Simulation summary

the aqueous cleavage of the Si-O bond of Si(NH2)2(OH)-OSiH3 (a cluster model of silicon oxynitride) by H3PO4 with H3O⁺, 3 further explicit waters, etchant at 1 mol/L, its parts already together, associative path; PBE0-D3(BJ)/SMD//B3LYP-D4 (remark: this method missed its lab check; probably overstates the barrier, as another protonated group would leave first); overall free-energy barrier ΔG‡ (25 °C, largest climb from the reactants or any earlier minimum): 53.2 kJ/mol; base-10 logarithm of the per-bond Eyring rate in s⁻¹ at 25 °C and a pre-associated etchant concentration of 1 mol L⁻¹: 3.5